We ran r2SCAN meta-GGA on the (01-15) ZrNbFe3Rh surface [No. 160] and found that its surface energy is 2.46 J/m².
When the (10-11) TiC surface [No. 194] is calculated with r2SCAN meta-GGA, the surface energy is 2.56 J/m². Experiment gives TiC (Fm-3m) a mean surface energy of 1.19 J/m² (polycrystal).
We ran r2SCAN+rVV10 on the (10-13) surface of SrLuMgGa2S6F [P312] and found that its surface energy is 0.73 J/m².
When the (112) TbY2Ni6B6C3 surface [No. 139] (no spin) is calculated with r2SCAN meta-GGA, the surface energy is 1.84 J/m².
When the (21-31) Sc3CrO6 surface [No. 148] is calculated with r2SCAN meta-GGA, the surface energy is 1.53 J/m².
We ran r2SCAN meta-GGA on the (311) Ni17B8 surface [No. 225] (no spin) (remark: perhaps lowered by a distortion) and found that its surface energy is 2.20 J/m².
We ran r2SCAN+D4 on the (1-10) surface of (C16H17ONTe)(C16H17O2N) [P1] and found that its surface energy is 0.08 J/m².
When the (10-13) surface of Mo5N3 [P63/mmc] is calculated with r2SCAN meta-GGA, the surface energy is 2.65 J/m².
When the (10-14) HfTa2C surface [No. 166] is calculated with r2SCAN meta-GGA, the surface energy is 2.32 J/m².
When the (210) B20 PtGa surface is calculated with r2SCAN meta-GGA, the surface energy is 1.34 J/m².
We ran r2SCAN meta-GGA on the (201) Sc5CoGa2 surface [No. 55] and found that its surface energy is 1.31 J/m².
When the (10-11) Ti5Si3O surface [No. 193] is calculated with r2SCAN meta-GGA, the surface energy is 2.17 J/m².
We ran r2SCAN meta-GGA on the (11-1) LiCaMgSiN3 surface [No. 12] and found that its surface energy is 1.33 J/m².
When the (001) Lu2WO6 surface [No. 13] is calculated with r2SCAN meta-GGA, the surface energy is 1.24 J/m².
We ran r2SCAN meta-GGA on the (100) CsRh3O6 surface [No. 81] and found that its surface energy is 0.72 J/m².
When the (110) SrPbIn2Ge8N14 surface [No. 81] is calculated with r2SCAN meta-GGA, the surface energy is 1.42 J/m².